First-principles data

| formula | symmetry | system | method | remark | result |
|---|---|---|---|---|---|
| B-Ta2O5 | C2/c | Be on Ta's site | DD-RSH-CAM | the carriers may be the host's own; a charge may not be stable | triple donor level (+3/+2) above Ev 1.34 eV; triple donor level (+3/+2) below Ec 4.30 eV |
| OH/H-terminated GaAs(110) (one OH on each surface Ga, one H on each surface As) | - | band of the rock of CH3 bonded to Si (the highest in wavenumber of 3 such; 3 modes per cell) at the reacting site after the step O-H* + SiMe3(NMe2) → O-SiMe3* + HNMe2, cell area 1.4 nm² | PBEsol | not checked against measurements; the product may have lower forms; rough, from few k-points | infrared intensity per cell, sum of the two in-plane polarizations 300 km/mol |
| the reaction SiH3Cl* → SiH3* + Cl* on Si-terminated tetragonal MoSi2(112) precovered with 6.5 Br per nm² | - | 1.24 nm² cell | optB88-vdW//rev-vdW-DF2 | the same calculation in rev-vdW-DF2 missed its lab check on clean surfaces' barriers; the surface itself rearranges; the layer has a lower arrangement that the search missed; the barrier may be too high, as the path starts above the reactants' lowest state; the layer rearranges into a higher form than its reference, and a lower one may exist | forward activation barrier from the adsorbed reactant 2.12 eV |
| RuCp2 adsorbed on fluorinated MgO(111), with 13.1 bridging F per nm² | - | undissociated, 1.09 molecules/nm² | r²SCAN+rVV10 | - | d_min(C_ads···Mg_surf), nonbonded 3.75 Å |
| monoclinic hafnium oxide | No. 14 | Si_Hf–Li_i center, defect charge of +1 | r²SCAN | - | Bader charge of one Hf atom 3.8 Å from the defect center 2.64 e; Bader charge of one O atom 3.9 Å from the defect center -1.35 e |
| an extra Ni atom in amorphous HfSiO4 | - | Fermi level at mid-gap | r²SCAN | not checked against measurements; a learned potential made the glass | energetically favoured charge state 1 e |
| Sc_Hf near the a-HfO2/a-SiO2 interface | - | 0.0 Å into the amorphous HfO2 from interface 2, at a site bonded to 7 O, Fermi level at the VBM of amorphous HfO2, against hcp Sc and hcp Hf | r²SCAN | one site in one model; not checked against measurements | formation energy (q = -1) 2.36 eV |
| β-Si3N4(0001) surface with 6.0 NH2/nm² and 6.0 NH/nm² | - | reaction Ga-N-H* + TaCl5 → Ga-N-TaCl4* + HCl (next cycle's ligand exchange; following N-H* + GaMe3 → N-GaMe2* + CH4 and then N-GaMe2* + NH3 → N-GaMe(NH2)* + CH4 and then N-GaMe(NH2)* + NH3 → N-Ga(NH2)2* + CH4; the grafted Ga is bonded to one N and one NH2 of the surface), 1.50 nm² supercell | transition-state theory on HSE06-D3(BJ)//r²SCAN+rVV10 | r2SCAN+rVV10 missed its lab check on barriers; the products lie above the transition state | log k (k in s⁻¹) for crossing the barrier from an intermediate, 100 °C 5.6; log k (k in s⁻¹) for crossing the barrier from an intermediate, 200 °C 7.5; log k (k in s⁻¹) for crossing the barrier from an intermediate, 300 °C 8.7; log k (k in s⁻¹) for crossing the barrier from an intermediate, 400 °C 9.5 |
| molybdenum | No. 229 | cleavage fracture on a (100) plane decorated with Cr_Mo substitutional defects, Γ_Cr = 2.52 nm⁻² (1 per 4 primitive 2D cells), cell charge q = 0, cut between atomic planes spaced by 1.58 Å, post-cleavage state with Cr on the geometry-optimized surface | r²SCAN | r2SCAN probably overstates the clean faces' magnetism | vacuum work function (of the face with Cr) 3.73 eV |
| titanium trialuminide | No. 139 | Be_Ti, element-rich limits at μi = μi(pure element) or where a vacancy formation energy reaches zero, other compounds neglected | optB86b-vdW on r²SCAN geometries | not checked against measurements | defect formation energy of dissolved Be, Ti-rich chemical potentials, bulk Be reference 2.94 eV; defect formation energy of dissolved Be, Al-rich chemical potentials, bulk Be reference 1.33 eV |
| Cu(dmap)2 adsorbed on Al-terminated θ-CuAl2(001) precovered with 5.5 C2H5 per nm² | - | 1.83 nm² cell, dmap: 1-dimethylamino-2-propoxide | rev-vdW-DF2 | the surface itself rearranges; the layer rearranges into a higher form than its reference, and a lower one may exist; an adsorbed state may be short-lived; it may split as it lands | Cu–N bond distance in the adsorbate 2.10 Å |
| F⁻-induced In–O bond scission in the In2O3 model cluster In(OH)F(H2O)-OIn(OH)2(H2O) in water | - | 3 additional explicit H₂O, etchant at 1 mol L⁻¹, path starting with binding of the new group at the metal center | ωB97M-V/SMD//B3LYP-D4 | this method missed its lab check; the metal has fewer neighbors than in many solids, so may react far more easily than its film; the metal may hold too few waters; ωB97M-V's barriers on metals are below measured ones; forms with a further bridge, which can be much lower, were left out | gas-phase electronic term ΔE‡_gas of the Gibbs energy of activation at 25 °C 40.7 kJ mol⁻¹; continuum solvation component of the Gibbs free energy barrier at 25 °C 1.7 kJ mol⁻¹; zero-point correction to the Gibbs free energy barrier at 25 °C -4.4 kJ mol⁻¹; thermal enthalpy contribution to ΔG‡ at 25 °C -0.1 kJ mol⁻¹; entropic component of the activation free energy (−TΔS, 25 °C) -1.4 kJ mol⁻¹ |
| Hf segregated to the coincidence interface between Mo(110) and TiN(001) | - | area per solute 0.84 nm², supercell with 12:10 surface cells, rotation angle 26.2°, in-plane strains in TiN of -1.9% and -4.1% | r²SCAN | not checked against measurements; an idealized interface, with no sites tried inside the TiN | minimum segregation energy over all sites, relative to a substitutional site in bulk Mo (negative if bound) -0.55 eV |
| Br + Si(OCH3)4 → HBr + Si(OCH2)(OCH3)3 (abstraction, gas phase) | - | - | collision-limit rate theory on ωB97M-V//ωB97X-D3(BJ) | no saddle was found, and the real rate may be far lower | log10 per-collision reaction probability (upper bound, 100 °C, high-pressure limit) -4.3; log10 per-collision reaction probability (upper bound, 200 °C, high-pressure limit) -2.9; log10 per-collision reaction probability (upper bound, 300 °C, high-pressure limit) -2.0; log10 per-collision reaction probability (upper bound, 400 °C, high-pressure limit) -1.3 |
| ZrO2 with the monoclinic P21/c structure and dual cation substitution by Zn (3.12%) and Mo (3.12%) | - | no applied stress, one SQS realization with cell contents Zr30ZnMoO64 | LDA | not checked against measurements | computed band-gap energy (counting any defect levels) 1.69 eV |
| decomposition of TaF5* to TaF4* + F* over aluminum-terminated Al3Ta(110) with preadsorbed tantalum (17.9 atoms/nm²) | - | surface cell area 1.4 nm² | harmonic transition-state theory on optB88-vdW//rev-vdW-DF2 | the same calculation in rev-vdW-DF2 missed its lab check on clean surfaces' barriers; an adsorbed state may be short-lived; it may split as it lands; may be too fast, as any rise to the separated fragments isn't counted | log10 of the forward rate constant in s⁻¹ at 200 °C 11.1; log10 of the forward rate constant in s⁻¹ at 300 °C 11.3; log10 of the forward rate constant in s⁻¹ at 400 °C 11.5 |
| the reactant complex of the gas-phase oxidative addition Cu(hfac) + NH3 → CuH(hfac)(NH2) | - | singlet; hfac: hexafluoroacetylacetonate | PBE0-D3(BJ)//ωB97X-D3(BJ) | not checked against measurements | H_rel (298 K, separated reactants as zero) -131.3 kJ mol⁻¹ |
| hexagonal La2O3 | P-3m1 | Co on La's site, charge 0, spin 2, about Cs symmetry, nucleus: La with 7 O at 2.36 to 2.73 Å, 3.96 Å from the atom with the most spin, mean of 2 alike | DD-PBE0 on HSE06 geometries | - | Voronoi atomic spin population ρ 0.005 electrons |
| α-cristobalite SiO2(101) with 4.9 Q³ silanols/nm² | - | C atom (in C8H23OSb2Si2; bonded to 3 H and C) of the adsorbed product of the step O-Sb(OEt)2* + Sb(SiMe3)3 → O-Sb(OEt)(Sb(SiMe3)2)* + SiMe3(OEt) (earlier: Sb(OEt)3 binds at O-H and loses OEt as EtOH), adsorbate coverage of 0.61 per nm² | r²SCAN ΔSCF on r²SCAN+rVV10 geometries | its lab check passed, but had no case like this; the product may have lower forms; less sure, as electrons probably drifted into a level that the hole pulls down | EB(C 1s) (adsorbate-free surface E_vac = 0, calibrated to one experimental line) 290.26 eV |
| silicon dangling bond with two O back-bonds and one Si back-bond near the SiO2/Si(111) interface | - | 1.4 Å into the amorphous SiO2 from interface 1, total charge 0, reaction: Si-H → bare Si + H in a nearby bond | r²SCAN | one path at one site in one model; the end is hardly a minimum; the products have a lower arrangement; the same calculation in HSE06 missed its lab check | reverse barrier 0.02 eV; reaction energy, ΔE 3.31 eV |
| pre-reaction complex of the gas-phase protolysis Ta(CH3O)(CH3)2Cl2 + CH3OH → Ta(CH3O)2(CH3)Cl2 + CH4 | - | singlet state | ωB97X-D3(BJ) | - | Ta-C internuclear distance for the bond broken in going from reactants to products 2.21 Å; Mayer bond order (MBO) of the Ta–C bond cleaved during the reaction 0.97; H-O internuclear distance for the bond broken in going from reactants to products 0.97 Å; Mayer bond order (MBO) of the H–O bond cleaved during the reaction 0.93; Ta–O distance (bond formed in the reaction) 2.30 Å; MBO of the Ta–O bond that forms in the reaction 0.36 |
| P42/nmc HfO2 containing 6.25 cation% La, compensating O vacancies on 1.56% and further uncompensated O vacancies on 1.56% of the O sites | - | no applied stress, one SQS realization with cell contents Hf30La2O62 | HSE06 on r²SCAN+rVV10 geometries | not checked against measurements; the tetragonal cell is distorted, and is tetragonal only on average | ΔE_HOMO relative to the polar Pca2_1 phase, aligned at the anions -0.81 eV; conduction band minimum relative to that of the polar Pca21 phase (aligned at the anions) 0.40 eV |
| a-InGaZnO (In:Ga:Zn = 1:3:6) | - | Zn atom (bonded to 4 O; 3.69 Å from the defect) at an O vacancy holding one H (charge +1; as H on metal; the missing O was bonded to 1 In, 1 Ga and 2 Zn; nearest metals Zn at 1.9 Å, Zn at 2.0 Å, Ga at 2.4 Å, In at 2.4 Å and Zn at 2.9 Å) | r²SCAN | not checked against measurements; a learned potential made the glass; without the cell's charged background, about 0.2 eV higher per unit of positive charge; with the core hole its sign may differ | Zn 1s BE shift (initial state only) vs. mean Zn BE of the defect-free film 0.23 eV; initial-state Zn 1s core-level binding energy shift relative to the same atom in the defect-free structure 0.25 eV |
| RuCl4 on Ru(0001) with 9.8 preadsorbed O atoms per nm² | - | surface cell area 1.02 nm² | r²SCAN+rVV10//rev-vdW-DF2 | the same calculation in rev-vdW-DF2 missed its lab check on clean surfaces; may be bound too weakly, as this method favours another spin | adsorption energy, with more negative values meaning stronger binding -3.02 eV |
| α-As2Te3 | C2/m | Bi on As's site, on the 4i site with 3 Te neighbours at a mean 2.67 Å, with the pure elements as reservoirs | rev-vdW-DF2 with HSE06 band edges | not checked against measurements | formation energy with the Fermi level at midgap -0.38 eV; q minimizing the formation energy E_f(q) at EF = Eg/2 above the VBM 0.00 e |
| the reaction Si3H8* → SiH3SiH2SiH2* + H* on Si-terminated CoSi2(111) precovered with 0.7 iPr-dad per nm² | - | 1.49 nm² cell, iPr-dad: 1,4-diisopropyl-1,4-diazabutadiene | harmonic transition-state theory on r²SCAN+rVV10//rev-vdW-DF2 | the same calculation in rev-vdW-DF2 missed its lab check on clean surfaces' barriers; an adsorbed state may be short-lived | log10 of the reverse rate constant in s⁻¹ at 300 °C, per site at unit coverages -1.3 |
| Si2N2O | Cmc21 | interstitial Ni, in the lowest form on its migration path | PBEsol | a rival form or path lies close; not checked against measurements | relaxation volume of the defect with charge +1, electron chemical potential at the VBM -5.3 Å3; relaxation volume for q = +1, EF at the CBM 5.1 Å3 |
| initially bare anatase TiO2(001), after replacing 3.1 O per nm² by 2 F each | - | reaction O(surface) + F2(g) → 2 F(surface) + 1/2 O2(g), 1.28 nm² cell | r²SCAN+rVV10 | not checked against measurements; the starting surface has a lower form | coverage-averaged reaction energy, 0 → this coverage -5.64 eV |
| vitreous SnO2 | - | reaction Sn-O + CH3OH → Sn-OCH3 + H-O of one molecule with one Sn-O bond, reacting bond 2.09 Å, picked for a low product, attacked Sn CN(O) = 6, leaving O CN(Sn) = 3, angles to the bond 106°/124°, in the product | r²SCAN+rVV10 | a learned potential made the glass; other bonds change too | attacked-Sn Bader charge 2.55 e; Bader charge of the leaving oxygen -1.31 e; Bader effective charge of the O atom originating from the molecule -1.17 e; q_Bader(transferred H) 0.66 e |
| interstitial O near the interface of amorphous SiO2 on amorphous InGaZnO4 (model 2) | - | 4.0 Å into the amorphous InGaZnO4 from interface 2, bonded to 2 In + 1 Zn at charge +2, bonded to 2 In + 1 Zn at charge -2 | TASK | one site in one model; a metastable level in HSE06; the glass itself may hold the carrier; the defect moves or rebonds away from this site; not converged with the cell's size; its depth differs with its charge; the same calculation in HSE06 missed its lab check | trap energy ET − EV for the -1/-2 transition, with respect to the a-InGaZnO4 valence band 0.29 eV |
| 2H-aluminum nitride | - | Zn_Al–V_N center, total magnetic moment 0 μB for q = +2 and 1 μB for q = +1 | DD-r²SCAN + one-dimensional multiphonon theory with HSE06 coupling | such values missed their lab check badly, and real capture can be far faster | hole-capture cross section of the +1 charge state at 300 K, direct multiphonon process 1.9e-19 cm² |
| added carbon atom in amorphous TaC | - | single cell, most stable site, neighbours Ta 2.13, 2.15, 2.19, 2.20, 2.36 Å | r²SCAN | a most stable site has a host atom moved to another place, and a lower one may have been missed; a learned potential made the glass | ν_min of the three C modes (host fixed) 487 cm-1; ν2 of C (fixed host, ν1 ≤ ν2 ≤ ν3) 574 cm-1; highest of the three local vibrational mode (LVM) frequencies of C in the frozen host 646 cm-1 |